DFT results

The band of the bend of OH bonded to Si (mixed with the Si-O stretch of OH bonded to Si; motion of the slab's own bonds; one mode per cell) at the reacting site before the step O-H* + SiH2I2 → O-SiH2I* + HI on α-cristobalite SiO2(101) with 4.9 single silanols per nm² (1.6 nm² cell) was studied in PBEsol (remark: not checked against measurements; rough, from few k-points), where its sum of the two in-plane components of the infrared intensity per cell equals 110 km/mol.